{"compound": "BeAgCl4", "space_group": "I-4, No. 82", "method": "r2SCAN+rVV10", "distance to the next valence band of its spin [eV]": 0.36}